Compound & Symmetry & Case & Method & Remark & Result & measured \\
\hline
CoAuPb4 & I422 & (100) surface, 13.8 Å film & LDA & - & work function φ 4.0 eV & - \\
ordered PbSe$_{0.8}$Te$_{0.2}$(100) slab & C2/m & film thickness 12.6 Å & PBEsol & - & ionization potential 4.6 eV & - \\
m-ZrO$_2$(010) slab & - & film thickness 7.8 Å & LDA & doubtful: the cell's symmetry or starting geometry may have kept it from a lower structure & electron affinity 1.7 eV & ZrO2 (phase not stated): electron affinity = 2.5 eV \\
NaLiAg$_2$Cl$_4$ & Pmm2 & Ca$_{Li}$, substitution level 1/4 & PET-MAD-S 1.6 (machine-learned potential) & - & substitutional energy -1.5 eV & - \\
CoNiCu(110) slab & I4mm & film thickness 8.7 Å & MACE-MPA-0 (machine-learned potential) & - & specific surface energy 2.0 J m⁻² & - \\
CrMnSb$_2$ & P-3m1 & - & revPBE & - & electronic density of states near the Fermi level (within about 0.4 eV) 0.579 states/eV per atom; spin polarization ratio near the Fermi energy 13.27 %; maximum local spin moment 3.400 Bohr magnetons & - \\
NiAs-type PtSn(10-10) slab & - & film thickness 7.1 Å & PBEsol & - & electronic density of states near the Fermi level (within about 0.2 eV) 0.506 states/eV per atom & - \\
NbSSe & P6$_3$mc & two-dimensional crystal, 4 monolayers & PW91 & doubtful & work function φ 5.9 eV & - \\